Simulation summary

At the r2SCAN meta-GGA level, the P_S–V_Mo complex in molybdenite (MoS2) (space group P6_3/mmc) (remark: P_S–v_Mo(-1) can rearrange into a lower defect; P_S–v_Mo can rearrange into a lower defect) shows a (-/2-) defect level above the top of the valence band of 0.58 eV.
At the DD-RSH-CAM level, a Ba_C center in 4H-SiC (2b site (1/3, 2/3, 0.44)) (remark: further charges may be stable) shows a (4+/3+) defect level above the top of the valence band of 0.74 eV, a (4+/3+) defect level below the bottom of the conduction band of 2.62 eV, a (3+/2+) defect level above the top of the valence band of 1.18 eV, a (3+/2+) defect level below the bottom of the conduction band of 2.18 eV, a (2+/+) defect level above the top of the valence band of 2.00 eV and a (2+/+) defect level below the bottom of the conduction band of 1.36 eV.
At the r2SCAN with HSE06 band edges level, interstitial H in BeP2 (space group C2/c) shows a (+/-) defect level above the top of the valence band of 1.19 eV and a (+/-) defect level below the bottom of the conduction band of 0.36 eV.
At the HSE06 hybrid DFT level, a Br_Se center in CdI2-type SnSe2 shows a (+/0) defect level above the top of the valence band of 1.28 eV and a donor ionization energy (+/0) of 0.02 eV.